First-principles data

When a Ga atom (bonded to 4 O at 1.78 to 1.86 Å) in non-crystalline InGaZnO4 formed by cooling at 270 kelvin per picosecond (non-defective cell, melt-quench realization 7) is calculated with r2SCAN meta-GGA (remark: such values missed their lab check; a learned potential made the glass), the ⁷¹Ga quadrupolar coupling constant C_Q is -15.0 MHz and the EFG asymmetry parameter η is 0.03.

We ran DD-r²SCAN on the V_{O}-V_{O} associate in argutite (GeO2) (most favourable atomic arrangement for each defect charge) (remark: not checked against measurements) and found that its lowest eigenvalue of the elastic dipole tensor in charge state +2, with the Fermi level at the VBM (positive for lattice expansion) is -9.6 eV, its intermediate principal value of the elastic dipole tensor (positive = expansive) for charge state +2, Fermi level at the VBM is 1.7 eV and its elastic dipole tensor, max. principal value (q = +2, E_F at VBM, > 0 for expansion) is 14.9 eV.